amorphous InGaZnO4, O atom (bonded to 1 In, 1 Ga and 1 Zn; 3.67 Å from the defect) at an O vacancy holding one H (charge -1; as H on metal; the missing O was bonded to 1 In, 2 Ga and 1 Zn; nearest metals Zn at 1.8 Å, Ga at 2.2 Å, Ga at 2.4 Å, In at 2.5 Å and Ga at 2.9 Å)
functional: LAK on r2SCAN geometries
remark: such values missed their lab check; a learned potential made the glass; it may ionize in a larger cell; metals trap two of the electrons, and in HSE06 such forms are almost never as stable as charge +1; includes a lasting rearrangement of the glass
¹⁷O quadrupole coupling constant (C_Q): 5.48 MHz